DFT results

We ran PET-OMat-S (machine-learned potential) on SrZnSeTe in #160 and found that its formation energy per atom is -0.99 eV per atom.